DFT-PBEsol predicts that BST 50/50 (space group P4/mmm) (+3% biaxial strain in the (001) plane) has a unit-cell parameter a of 5.743 angstrom, a unit-cell parameter c of 3.869 angstrom, a density of 5.422 g/cm3, an average nearest-neighbor distance of 2.147 angstrom, a shortest O nearest-neighbour distance of 1.934 angstrom and a maximum distance from O to its first-shell neighbors of 2.031 angstrom. DFT-r2SCAN gives Te3 V2 (space group R-3) (remark: doubtful: it includes the strain energy of another functional's geometry) an enthalpy of formation of -0.55 eV per atom. DFT-r2SCAN predicts that VGeSi (space group Fdd2) has a density of states N(E) averaged over approximately EF ± 0.2 eV of 0.515 states/eV per atom. SevenNet-l3i5 (machine-learned potential) predicts that zinc(II) sulfide (space group P6_3mc) (+1% biaxial strain in the (0001) plane) has an E_strained − E_unstrained of 1.730 meV/atom and a mean in-plane stress (negative in compression) of 1.351 GPa. PBEsol0 gives As2 Ga1 In3 Sb2 (space group P3m1) a computed energy band gap of 0.00 eV. SevenNet-0 (machine-learned potential) predicts that LaBiFe2O6 (space group R3) has a bulk elastic modulus of 99 GPa. r2SCAN+SOC predicts that a sheet of GeSb2Se2Te2 (-1.5% uniaxial strain along a shortest lattice vector) (remark: doubtful) has an electron affinity of 5.73 eV. DFT-r2SCAN predicts that C1 O4 Si1 (space group I4_1md) has a computed direct gap Eg,dir of 5.772 eV.